Crystal; Symmetry; Case; Functional; Remark; Result
AuAg4Ga; Amm2; -; optB88-vdW; -; N(E) within ~0.4 eV of EF 0.272 states/eV per atom
bct indium metal; -; substitutional gold impurity (Au_In), 1 out of 32; GGA-PBEsol; -; N(E) within ~0.4 eV of EF 0.432 states/eV per atom
Nb2W5Mo5; C2/m; Re substituting for W (next to 3 Mo, 2 Nb and 3 W), 20% Re; MS2; -; N(E) within ~0.4 eV of EF 0.498 states/eV per atom
Ba5Ga; P4/mmm; Eu substituting for Ba (site 2 of 3), 1 in 20; r2SCAN meta-GGA; doubtful: the cells may be in different spin or electronic states, so their differences needn't come from the stated change; "N(E) within ~0.4 eV of EF 1.052 states/eV per atom; spin polarization near the Fermi level 23.40 %; net spin magnetization integrated over the cell 8.694 Bohr magnetons"
LaYSbTe; R3m; -; GGA-PBEsol; -; N(E) within ~0.4 eV of EF 0.442 states/eV per atom
Hf2NbPd9; P4/mmm; Mo substituting for Hf, 1 in 4; OFR2; -; "N(E) within ~0.4 eV of EF 0.563 states/eV per atom; spin polarization near the Fermi level 33.34 %; net spin magnetization integrated over the cell 4.285 Bohr magnetons; maximum spin magnetic moment on a single atom 2.350 Bohr magnetons"
Hf4RhZn; P4/mmm; niobium-for-hafnium substitution (Nb_Hf) (13-fold site), 1 out of 16; r2SCAN meta-GGA; -; N(E) within ~0.4 eV of EF 0.598 states/eV per atom
Hf3ZrN2; P-3m1; W substituting for Zr, 1 in 6; DFT-LDA; -; N(E) within ~0.4 eV of EF 0.664 states/eV per atom
Ca4RhAu3; R-3m; -; GGA-PBEsol; -; N(E) within ~0.4 eV of EF 0.470 states/eV per atom
Ir2B3; P63/mmc; neutral O interstitial, 70-atom cell; optB88-vdW; doubtful: the cells may differ in a second way, such as a distortion that only some of them made, so their differences needn't come from the stated change; N(E) within ~0.4 eV of EF 0.203 states/eV per atom
Y2RuNi3Si4; P-4m2; -; BEEF-vdW; -; N(E) within ~0.4 eV of EF 0.410 states/eV per atom
Pt5TlP; P4/mmm; neutral thallium antisite on the phosphorus site (Tl_P), periodic cell with 28 atoms; GGA-PBEsol; -; N(E) within ~0.4 eV of EF 0.360 states/eV per atom
NbSn3S7Se; P3m1; bismuth-for-tin substitution (Bi_Sn) (site 3 of 3), 1 out of 9; rVV10; -; N(E) within ~0.4 eV of EF 0.266 states/eV per atom
CaRhNiSi2; I-4m2; -; vdW-DF-cx; -; N(E) within ~0.4 eV of EF 0.544 states/eV per atom
CsCl-type RhIn; Pm-3m; -; BEEF-vdW; -; N(E) within ~0.4 eV of EF 0.522 states/eV per atom
Pt4Cu3; R3; -; GGA-PBEsol; -; N(E) within ~0.4 eV of EF 0.792 states/eV per atom
CuRu5Pt2Zn2; C2; -; r2SCAN meta-GGA; -; N(E) within ~0.4 eV of EF 1.034 states/eV per atom
VNbMo2O10; P4mm; -; DFT-LDA; -; "N(E) within ~0.4 eV of EF 0.295 states/eV per atom; spin polarization near the Fermi level -0.27 %; maximum spin magnetic moment on a single atom 0.471 Bohr magnetons"
Y8PtSe3S4; R-3m; neutral hydrogen interstitial defect (H_i), periodic cell with 32 atoms; optB88-vdW; -; N(E) within ~0.4 eV of EF 0.429 states/eV per atom
TiCoSi; P-62m; -; HSE06 hybrid DFT; -; N(E) within ~0.4 eV of EF 0.330 states/eV per atom
CaPt4Si2; P42/mnm; neutral platinum antisite on the silicon site (Pt_Si), periodic cell with 28 atoms; AM05; -; N(E) within ~0.4 eV of EF 0.423 states/eV per atom
Y10CdAg; I4/mmm; -; vdW-DF3-opt1; -; N(E) within ~0.4 eV of EF 1.395 states/eV per atom
MoW2O8; Amm2; vanadium-for-tungsten substitution (7-fold site), 1 out of 6; r2SCAN+D3(BJ); -; N(E) within ~0.4 eV of EF 0.220 states/eV per atom
MoAl12; Im-3; neutral aluminum self-interstitial (Al_i), periodic cell with 52 atoms; GGA-PBEsol; doubtful; N(E) within ~0.4 eV of EF 0.320 states/eV per atom